Task: estimate the ωB97M-V//ωB97X-D3(BJ) result for the gas-phase dissociation Hf(OMe)4(thf)⁺ → Hf(OMe)3(thf) + OCH3⁺ (rearranged) (thf: tetrahydrofuran) (remark: not checked against measurements).
Answer: dissociation energy at 0 K 4.29 eV

Task: estimate the ωB97M-V//ωB97X-D3(BJ) result for the gas-phase dissociation WOCl4(py)⁻ → WOCl3(py)⁻ + Cl (py: pyridine) (remark: not checked against measurements; far from the other functionals).
Answer: dissociation energy at 0 K 3.85 eV

Q: What does ωB97M-V//ωB97X-D3(BJ) give for the unimolecular decomposition [ZnH(NiPr2)]⁺ → ZnH + [NiPr2]⁺ (rearranged) in the gas phase (remark: not checked against measurements)?
A: The dissociation energy at 0 K is 0.47 eV.

Task: estimate the ωB97M-V//ωB97X-D3(BJ) result for the gas-phase dissociation WCl5(OtBu)⁻ → WCl4(OtBu) + Cl⁻ (remark: not checked against measurements; far from the other functionals).
Answer: dissociation energy at 0 K 2.40 eV